Sc2Ga8Al (P4/mmm) by DFT-HSE06 → density of states within about 0.4 eV of the Fermi level 0.299 states/eV per atom
(101)-oriented CsRh2As2 surface (I4/mmm), 3.8 Å slab by PBEsol+DMFT → theoretical band gap 0.0 eV